GaInSc6 (No. 123)
functional: HSE06
DOS within ~0.4 eV of E_F: 1.157 states/eV per atom

SnZrCa2P4 (No. 10)
functional: GAM
V/N: 22.1 Å^3/atom

V4WRu (Cmmm), (100) surface, 6.3 Å film
functional: r2SCAN
DOS within ~0.2 eV of E_F: 1.153 states/eV per atom

In4Mg6Ca (No. 187), cadmium on the indium site (Cd_In) (6-fold site), substituted fraction x = 1/12
functional: LDA
DOS within ~0.4 eV of E_F: 0.351 states/eV per atom

GaMnLa2O6 (No. 148)
functional: r2SCAN+rVV10
remark: doubtful: it includes the strain energy of another functional's geometry
heat of formation: -3.03 eV/atom

NiPd, (11-20) film, ≈8-Å-thick layer
functional: GAM
work function: 4.50 eV

TiSr2O3F2 (100) surface (No. 129), 7.5 Å slab
functional: r2SCAN+D3(BJ)
ionization energy: 5.92 eV

CoTeBr (No. 12), neutral cobalt-on-tellurium antisite (Co_Te), 36 atoms per supercell, pure elements as reference
functional: vdW-DF
remark: doubtful: it includes the strain energy of another functional's geometry
E_f: 1.92 eV

AlMo5Nb6 (No. 12), neutral molybdenum monovacancy (V_Mo) (site 2 of 3), 24 atoms per supercell, pure elements as reference
functional: PET-MAD-S 1.6 (machine-learned potential)
E_f: 2.62 eV

InNi4Zr (No. 216), cobalt on the nickel site (Co_Ni), substituted fraction x = 1/16
functional: vdW-DF-C09
DOS within ~0.4 eV of E_F: 0.869 states/eV per atom

Cu2MgBa (11-20) surface (No. 166), 9.0 Å slab
functional: PBEsol
surface energy σ: 0.75 J/m²

Cu2IrMg3 (No. 164), nickel on the copper site (Ni_Cu) (site 3 of 3), substituted fraction x = 1/12
functional: r2SCAN+rVV10
substitutional energy: 0.03 eV

Hf2Sc7 (No. 162)
functional: HSE06
heat of formation: 0.07 eV/atom

Ca5Zn4Ge (P4/mmm)
functional: r2SCAN+SOC
remark: doubtful: it includes the strain energy of another functional's geometry
heat of formation: -0.30 eV/atom

Ru3TaB (No. 221), neutral native ruthenium interstitial (Ru_i), 40 atoms per supercell, pure elements as reference
functional: r2SCAN
remark: doubtful
E_f: 3.95 eV

Zn4Mg6Ba (No. 187)
functional: BEEF-vdW
theoretical energy band gap: 0.00 eV